| Formula | Space group | Case | Method | Remark | Result |
|---|---|---|---|---|---|
| gaseous InMe2(OPh) | - | name: dimethyl(phenoxo)indium | ωB97M-V//ωB97X-D3(BJ) | - | energy of the optimised cation relative to the vertically ionised molecule -0.52 eV |
| SiF4 adsorbed at the hydroxylated (001) surface of anatase TiO2, with a terminal OH density of 4.7 nm⁻² | - | coverage 0.78 per nm², intact | rev-vdW-DF2//r2SCAN+rVV10 | not checked against measurements; distant slab atoms move, so it may depend on the cell's size; the real surface's reconstruction is left out | adsorbate binding energy Eb (more negative = stronger binding) -0.74 eV |
| reaction H2* + O* → OH* + H* on Ru(0001) precovered with 11.8 O per nm² | - | 1.02 nm² cell | r2SCAN+rVV10//rev-vdW-DF2 | the same calculation in rev-vdW-DF2 missed its lab check on clean surfaces' barriers | transition-state energy relative to the separately adsorbed products 1.49 eV |
| monoclinic HfO2 (P21/c) alloyed with In and Nb at 3.12% and 3.12% of the metal sites, respectively | - | stress-free, one quasi-random Hf30InNbO64 cell | r2SCAN+rVV10 | - | effective coordination number of indium 6.6; mean bond length around In 2.189 angstrom; effective coordination number of hafnium 6.7; mean bond length around Hf 2.125 angstrom; effective coordination number of niobium 6.5; mean bond length around Nb 2.042 angstrom |
| electron-attachment-induced fragmentation of vapor-phase BHCl into BH⁻ and neutral Cl | - | - | B2GP-PLYP-D3(BJ)//ωB97X-D3(BJ) | not checked against measurements | thermochemical reaction threshold ΔE(0 K) 4.35 eV |
| formation of cyclo[C(CH3)CH2CH2CHCH]* and H* from cyclo[C(CH3)CH2CH2CH2CH]* on the Sc/Si-terminated ScSi(010) slab (bulk axes c < a < b) | - | - | RPBE//rev-vdW-DF2 | not checked against measurements; the program warned about an electronic state | energy of reaction with all species adsorbed separately -0.14 eV |
| decomposition of chemisorbed or physisorbed AlClI to surface-bound AlCl and I on Al/Rh-terminated RhAl(110) | - | - | RPBE//rev-vdW-DF2 | a pose with a barely broken bond is lower; DFT didn't follow the whole path | forward barrier Ea,fwd, referenced to the adsorbed reactant 0.02 eV |
| GaAl7N8 | Cm | Ru on Al's site, an ordered alloy, on the 4b site with 4 N neighbours at a mean 1.89 Å | DD-RSH-CAM | - | highest thermodynamically stable charge state 3 e; lowest stable charge state q -2 e |
| amorphous Si3N4 with 4.3×10¹⁴ cm⁻² NH2 and 4.3×10¹⁴ cm⁻² NH | - | reaction N-H* + Hf(OtBu)4 → N-Hf(OtBu)3* + tBuOH (Hf(OtBu)4 = tetrakis(tert-butoxo)hafnium) at a full inhibitor layer of acetylacetone (enol) (bound by Hacac + NH2* → C5H7O2* + NH3; 3.4 per nm²), 1.16 nm² cell, gas at 10 Pa | transition-state theory on optB88-vdW//r2SCAN+rVV10 | not checked against measurements; crowded by its periodic images; from a constrained structure, not a true saddle; its edge-sharing tetrahedra may be unusually reactive; one patch of a glass that a learned potential made; other bonds change too; the final products' energy is unknown; the slab has a lower form; with estimated vibrations | log10 of the site-normalised net rate (s⁻¹) at 150 °C, parallel reactions not considered -87.2; log10 of the site-normalised net rate (s⁻¹) at 250 °C, parallel reactions not considered -71.9; log10 of the site-normalised net rate (s⁻¹) at 350 °C, parallel reactions not considered -61.5 |
| gas-phase reaction Hf(CH3)2Cp2 + Si(OH)(OSiH3)3 → Hf(CH3)Cp2(OH) + Si(CH3)(OSiH3)3 | - | second reactant: a molecular model of a lone silanol; surface modeled: silica | r2SCAN-D4//ωB97X-D3(BJ) | not checked against measurements | activation enthalpy ΔH‡ at 298 K for the singlet pathway from isolated reactants 54.8 kJ mol⁻¹ |
| β-Ga2O3 | C2/m | vacancy of O next to interstitial H, on the O site with 3 Ga neighbours at a mean 1.91 Å, net spin 0 μB at charge +3 and 1 μB at charge +2, in a metastable form at charge +3 | DFT (r2SCAN) | it has rearranged away from the named sites; one charge is never the lowest (negative U); the pair isn't bound at some charges; such values missed their lab check | reorganisation energy λ for q = +3, starting at the q = +2 equilibrium geometry 1.61 eV |
| NaTaO3 perovskite | - | (001) film at -2% biaxial strain, space group Pnma, pseudocubic axes a ≤ b, single domain at 0 K and fixed strain | DFT (LDA) | the same calculation in r2SCAN+rVV10 missed its lab check; the soft mode is very sensitive to the pseudopotentials | effective dielectric constant perpendicular to the film plane over a ±1 MV/cm field range 185; out-of-plane polarization change ΔP⊥ under an applied field of 1 MV/cm 16.27 μC cm⁻²; stored energy density at an out-of-plane field of 1 MV/cm 5.92 J/cm³ |
| hydroxylated wurtzite ZnO(0001) with 5.6 bridging OH/nm² | - | reaction O-ZnEt* + H2O → O-Zn(OH)* + C2H6 (co-reactant's ligand exchange; following O-H* + ZnEt2 → O-ZnEt* + C2H6; the grafted Zn is bonded to one O and one OH of the surface), 1.08 nm² cell | transition-state theory on ωB97M-V//r2SCAN+rVV10 | r2SCAN+rVV10 missed its lab check on barriers; the barrier may be largely the molecule's release from another site; the polar slab has an unscreened field | log10 of the surface reaction rate constant in s⁻¹, starting from the adsorbed state, at 400 °C 4.3 |
| α-cristobalite SiO2(101) with 4.9 single silanols per nm² | - | etch step (*O)2(*S)SiF + HF(g) + H2O(g) → (*O)2SiF2 + *SH + H2O(g) (HF breaking the Si-S back bond, with H2O as the proton's relay; S in place of one of the site's O neighbours), 1.63 nm² cell | r2SCAN+rVV10 | - | product Si-F bond length (new bond) 1.57 angstrom; product S-H bond length (new bond) 1.34 angstrom |
| diffusion of the Co self-interstitial along the coincidence interface of Si-terminated CoSi2(111) with Si-terminated 3C-SiC(111) | - | matched at 9:13 surface cells, rotated by 13.9°, SiC strained by 1.5% and 1.5% | RPBE | the same calculation in r2SCAN missed its lab check; an idealized interface; not relaxed in its magnetic state | diffusion barrier along [-101] 2.26 eV; diffusion barrier along [1-21] 2.26 eV; migration barrier along the easiest direction, referenced to bulk -0.07 eV; migration barrier in the easiest direction minus the bulk's, plus the segregation energy 0.04 eV |
| the gas-phase dissociative ionization e⁻ + HfF4 → HfF3 + F⁺ + 2 e⁻ | - | - | B2GP-PLYP-D3(BJ)//ωB97X-D3(BJ) | not checked against measurements | thermochemical reaction threshold ΔE(0 K) 24.29 eV |